Hf2ZrTiO8 (P-42m) by GGA-PBEsol -> heat of formation -3.50 eV/atom
rhombohedral Ru4SiGe3 (R3, No. 146) by AM05 (remark: doubtful: it includes the strain energy of another functional's geometry) -> heat of formation -0.40 eV/atom
orthorhombic Ru2Lu2GeSi (Pmn21, No. 31) by LAK (remark: doubtful: it includes the strain energy of another functional's geometry) -> heat of formation -0.82 eV/atom
cubic Ta2Ni (Fm-3m, No. 225) by PET-OMat-S (machine-learned potential) -> heat of formation 0.34 eV/atom